Calculated properties

DFT (PBEsol) predicts that CsPo (space group #55) has a shear modulus (Hill average) of 8.26 GPa, a Young's modulus (Hill average) of 20.61 GPa, a Poisson's ratio (Hill average) of 0.247, a longitudinal speed of sound in a polycrystal of 1.967 km/s and a transverse speed of sound in a polycrystal of 1.141 km/s.
SevenNet-0 (machine-learned potential) predicts that K$_2$ZnGeSe$_4$ (space group #125) has a shear modulus (Hill average) of 8.09 GPa, a Young's modulus (Hill average) of 21.22 GPa, an elastic constant C11 of 26.63 GPa, an elastic constant C12 of 14.32 GPa, an elastic constant C13 of 8.30 GPa and an elastic constant C33 of 59.51 GPa.